MnSbS<sub>3</sub> [R-3, No. 148]; rVV10; a 6.438 Å; lattice parameter c 17.68 Å; ρ<sub>calc</sub> 4.283 g/cm^3; mean nearest-neighbor separation 2.425 Å; minimum first-shell distance around S 2.366 Å; maximum first-shell S–neighbour separation r<sub>max</sub> 2.929 Å